DFT results

With HSE, we obtain for GeSe (germanium selenide) [R-3m] (carriers: holes) a hole mass m_h along the lowest-mass direction with the HSE06 hybrid functional of 0.34 m_0, a largest eigenvalue of the HSE06 hole effective mass tensor of 0.63 m_0, an assured hole density-of-states effective mass (HSE06) of 0.98 m_0, a p-type Fermi surface complexity factor calculated with the HSE06 hybrid functional of 2.8, an assured p-type complexity factor at the HSE06 level of 2.8 and a minimum same-k energy spacing between the topmost valence band and the next near the valence band maximum in HSE06 of 2.65 eV.

With r2SCAN+U, we obtain for LiCr(TeO3)2 [P3] a bulk elastic modulus of 49 GPa.